Computed values

formula & symmetry & system & functional & result \\
\hline
GaAl6P3As4 & P-1 & - & PBEsol+D3(BJ) & DOS near E$_F$ (about ±0.4 eV) 0.369 states/eV per atom \\
CaRuFeSi2 & I-4m2 & Ni substituting for Fe, 1 in 5 & TM & DOS near E$_F$ (about ±0.4 eV) 0.567 states/eV per atom; spin polarization around the Fermi energy -28.24 %; total spin moment m$_s$ of the cell 7.259 μ_B; largest on-site spin moment 1.866 μ_B \\